Simulation summary

* GaAlNP [R3m]: DFT (PBEsol) elastic constant C44 51.07 GPa, Poisson's ratio (Hill average) 0.299, Vickers hardness (empirical estimate) 7.677 GPa, longitudinal speed of sound in a polycrystal 6.820 km/s, transverse speed of sound in a polycrystal 3.654 km/s, elastic Debye temperature 487.8 K
* ScAuCo4 [F-43m]: DFT (PBEsol) elastic constant C44 82.52 GPa, largest spin moment on one atom 1.522 μB, Poisson's ratio (Hill average) 0.320, longitudinal speed of sound in a polycrystal 5.285 km/s, transverse speed of sound in a polycrystal 2.722 km/s, elastic Debye temperature 387.7 K
* In5P4Sb [I-4]: PET-OMat-S (machine-learned potential) elastic constant C44 37.72 GPa, Poisson's ratio (Hill average) 0.267, Vickers hardness (empirical estimate) 4.302 GPa, longitudinal speed of sound in a polycrystal 4.310 km/s, transverse speed of sound in a polycrystal 2.430 km/s, elastic Debye temperature 264.4 K
* CsRbK2ZnAs2 [R3m]: MACE-MPA-0 (machine-learned potential) elastic constant C44 3.86 GPa, Poisson's ratio (Hill average) 0.296, longitudinal speed of sound in a polycrystal 2.643 km/s, transverse speed of sound in a polycrystal 1.424 km/s, elastic Debye temperature 136.5 K
* Mg3Cd3S4Te2 [P3m1]: MACE-MPA-0 (machine-learned potential) elastic constant C44 12.65 GPa, Poisson's ratio (Hill average) 0.348, longitudinal speed of sound in a polycrystal 4.051 km/s, transverse speed of sound in a polycrystal 1.955 km/s, elastic Debye temperature 214.3 K
* Mg2Hg5S7 [R3m]: DFT (PBEsol) elastic constant C44 13.96 GPa, Poisson's ratio (Hill average) 0.375, longitudinal speed of sound in a polycrystal 3.611 km/s, transverse speed of sound in a polycrystal 1.615 km/s, elastic Debye temperature 186.6 K
* AgLiAl2Se4 [I-4]: SOGGA elastic constant C44 23.58 GPa, highest zone-centre vibration of the computed cell 365.4 cm⁻¹, Poisson's ratio (Hill average) 0.346, longitudinal speed of sound in a polycrystal 4.093 km/s, transverse speed of sound in a polycrystal 1.984 km/s, elastic Debye temperature 232.7 K
* BaAuInGe2 [I4mm]: MACE-MPA-0 (machine-learned potential) elastic constant C44 23.85 GPa, Poisson's ratio (Hill average) 0.344, longitudinal speed of sound in a polycrystal 3.166 km/s, transverse speed of sound in a polycrystal 1.542 km/s, elastic Debye temperature 175.2 K
* HgZn2S3 [P63mc]: PET-OMat-S+D3(BJ) (machine-learned potential) elastic constant C44 23.67 GPa, Poisson's ratio (Hill average) 0.331, longitudinal speed of sound in a polycrystal 4.315 km/s, transverse speed of sound in a polycrystal 2.168 km/s, elastic Debye temperature 260.5 K
* CdHg2SeTe2 [I-4m2]: PBEsol+SOC elastic constant C44 19.36 GPa, Poisson's ratio (Hill average) 0.359, longitudinal speed of sound in a polycrystal 2.955 km/s, transverse speed of sound in a polycrystal 1.385 km/s, elastic Debye temperature 145.8 K
* LaNiCuSi [P63mc]: PET-OMat-S (machine-learned potential) elastic constant C44 22.44 GPa, Poisson's ratio (Hill average) 0.333, longitudinal speed of sound in a polycrystal 4.636 km/s, transverse speed of sound in a polycrystal 2.319 km/s, elastic Debye temperature 294.5 K
* Sc2MnOs2Sn [P-3m1]: MACE-MPA-0 (machine-learned potential) elastic constant C44 70.00 GPa, Poisson's ratio (Hill average) 0.271, longitudinal speed of sound in a polycrystal 4.874 km/s, transverse speed of sound in a polycrystal 2.732 km/s, elastic Debye temperature 353.9 K
* RuCo2Ga [Fm-3m]: HSE06 hybrid DFT elastic constant C44 125.1 GPa, largest spin moment on one atom 1.850 μB, Poisson's ratio (Hill average) 0.275
* RbLi2Bi [Fm-3m]: DFT-LDA elastic constant C44 8.84 GPa, Poisson's ratio (Hill average) 0.268, longitudinal speed of sound in a polycrystal 2.896 km/s, transverse speed of sound in a polycrystal 1.631 km/s, elastic Debye temperature 184.8 K
* SrPt3Si2 [P6/mmm]: PET-MAD-S 1.6 (machine-learned potential) elastic constant C44 56.65 GPa, Poisson's ratio (Hill average) 0.304, longitudinal speed of sound in a polycrystal 4.516 km/s, transverse speed of sound in a polycrystal 2.398 km/s, elastic Debye temperature 306.9 K
* MgHg2Zn4O7 [R3m]: MACE-MPA-0 (machine-learned potential) elastic constant C44 19.63 GPa, Poisson's ratio (Hill average) 0.374, longitudinal speed of sound in a polycrystal 4.552 km/s, transverse speed of sound in a polycrystal 2.044 km/s, elastic Debye temperature 285.7 K
* Gd2ScInO [P4/mmm]: SevenNet-l3i5 (machine-learned potential) (remark: not the ground state) elastic constant C44 44.40 GPa, Poisson's ratio (Hill average) 0.320, longitudinal speed of sound in a polycrystal 4.139 km/s, transverse speed of sound in a polycrystal 2.130 km/s, elastic Debye temperature 255.7 K
* Pt5AlSi [P4/mmm]: PET-OMat-S (machine-learned potential) elastic constant C44 86.60 GPa, Poisson's ratio (Hill average) 0.331, longitudinal speed of sound in a polycrystal 4.412 km/s, transverse speed of sound in a polycrystal 2.220 km/s, elastic Debye temperature 297.8 K
* Ti3WIn2 [P4/mmm]: PET-MAD-S 1.6 (machine-learned potential) elastic constant C44 62.41 GPa, Poisson's ratio (Hill average) 0.310, longitudinal speed of sound in a polycrystal 4.433 km/s, transverse speed of sound in a polycrystal 2.326 km/s, elastic Debye temperature 295.3 K
* CuAuSn [R-3m]: PET-MAD-S 1.6 (machine-learned potential) elastic constant C44 9.51 GPa, Poisson's ratio (Hill average) 0.407, longitudinal speed of sound in a polycrystal 3.254 km/s, transverse speed of sound in a polycrystal 1.286 km/s, elastic Debye temperature 162.3 K
* ordered In0.2Al0.8N [R3m]: PET-OMat-S (machine-learned potential) elastic constant C44 93.49 GPa, Poisson's ratio (Hill average) 0.245, Vickers hardness (empirical estimate) 15.98 GPa, longitudinal speed of sound in a polycrystal 8.670 km/s, transverse speed of sound in a polycrystal 5.037 km/s, elastic Debye temperature 733.8 K
* SrCaPtZn [F-43m]: DFT (PBEsol) elastic constant C44 22.63 GPa, Drude plasma energy (mean over directions) 5.794 eV, resistivity times mean free path, ρλ (mean over directions) 10.22 10⁻¹⁶ Ω m², Poisson's ratio (Hill average) 0.327, longitudinal speed of sound in a polycrystal 3.334 km/s, transverse speed of sound in a polycrystal 1.690 km/s
* ZrNbAs [I4/mmm]: HSE06 hybrid DFT elastic constant C44 76.32 GPa, Poisson's ratio (Hill average) 0.336
* Ti2PtLiIn2 [P-6m2]: MACE-MPA-0 (machine-learned potential) elastic constant C44 30.45 GPa, Poisson's ratio (Hill average) 0.307, longitudinal speed of sound in a polycrystal 4.317 km/s, transverse speed of sound in a polycrystal 2.277 km/s, elastic Debye temperature 292.2 K
* BaTa2O6 [P-31m]: SevenNet-l3i5 (machine-learned potential) elastic constant C44 32.90 GPa, Poisson's ratio (Hill average) 0.315, longitudinal speed of sound in a polycrystal 4.675 km/s, transverse speed of sound in a polycrystal 2.430 km/s, elastic Debye temperature 320.5 K
* LaLu2Cu [P4mm]: SevenNet-l3i5 (machine-learned potential) elastic constant C44 15.42 GPa, Poisson's ratio (Hill average) 0.344, longitudinal speed of sound in a polycrystal 2.888 km/s, transverse speed of sound in a polycrystal 1.407 km/s, elastic Debye temperature 156.8 K
* TiIrRhSn [I-4m2]: SevenNet-0 (machine-learned potential) elastic constant C44 50.68 GPa, Poisson's ratio (Hill average) 0.408, longitudinal speed of sound in a polycrystal 4.355 km/s, transverse speed of sound in a polycrystal 1.719 km/s, elastic Debye temperature 230.0 K
* VAu3 [P4/nmm]: MACE-MPA-0 (machine-learned potential) (remark: doubtful: it relaxed to a cell whose proportions differ from the given one's by over 8%) elastic constant C44 55.70 GPa, Poisson's ratio (Hill average) 0.421
* CaZnAgIn [F-43m]: HSE06 hybrid DFT elastic constant C44 32.21 GPa, Poisson's ratio (Hill average) 0.312, longitudinal speed of sound in a polycrystal 3.579 km/s, transverse speed of sound in a polycrystal 1.871 km/s, elastic Debye temperature 224.6 K
* Nb2CSb [R-3m]: PET-OMat-S (machine-learned potential) elastic constant C44 39.89 GPa, Poisson's ratio (Hill average) 0.351, longitudinal speed of sound in a polycrystal 5.263 km/s, transverse speed of sound in a polycrystal 2.523 km/s, elastic Debye temperature 333.4 K
* Pb2CaBiBr2Cl [P4/mmm]: PET-OMAD-S (machine-learned potential) elastic constant C44 7.33 GPa, Poisson's ratio (Hill average) 0.340, longitudinal speed of sound in a polycrystal 2.811 km/s, transverse speed of sound in a polycrystal 1.384 km/s, elastic Debye temperature 143.1 K
* AgInGe2O6 [R3]: SevenNet-0 (machine-learned potential) elastic constant C44 46.32 GPa, Poisson's ratio (Hill average) 0.306, longitudinal speed of sound in a polycrystal 5.380 km/s, transverse speed of sound in a polycrystal 2.844 km/s, elastic Debye temperature 424.4 K